Computed values

CdZn3S2Te2 in P3m1, (11-20) surface, 6.2 Å film
functional: PET-MAD-S 1.6 (machine-learned potential)
surface energy σ: 0.4 J/m2

monoclinic TiNbSi4(001) surface in No. 12, film 21.5 angstroms in thickness
functional: r2SCAN
surface energy σ: 1.6 J/m2

trigonal Ga2BP3(11-20) surface in No. 156, film 5.4 angstroms in thickness
functional: TM
E_vac − E_F: 5.2 eV

trigonal CoNiCuAl2 in No. 156
functional: vdW-DF2
formation energy from the elements: -0.3 eV/atom

monoclinic ordered Ba0.5Sr0.25Ca0.25S in No. 10
functional: PBEsol
atomic volume: 28 Å³/atom

tetragonal Sr2Pd4Sn3As in No. 115, neutral Sn on the Pd site (SnPd) (site 1 of 3), simulation box of 30 atoms
functional: optPBE-vdW
DOS near E_F (about ±0.4 eV): 0.483 states/eV per atom

rhombohedral Mo4C3 in No. 160
functional: LDA
DOS near E_F (about ±0.2 eV): 0.539 states/eV per atom

monoclinic PbCd2ZnSe4(010) surface in No. 8, film 8.5 angstroms in thickness
functional: r2SCAN
E_vac − E_VBM: 5.5 eV